Computed values

formula	symmetry	method	result
Li2MnZrO4	I-4m2, #119	r2SCAN+U	maximum on-site magnetic moment 4.15 μ_B; saturation magnetization 0.00 T; energy by which FM order is favored over the best competing order -47 meV per magnetic atom
Zr6Al4N3	C2/m	DFT (r2SCAN)	net spin moment 0.0 Bohr magnetons per atom
La2Ti3O9	C2/m, #12	hybrid DFT (HSE06)	calculated band-gap energy 3.6 eV
KVN2	C2/c, #15	DFT (r2SCAN)	calculated minimum direct energy gap 1.58 eV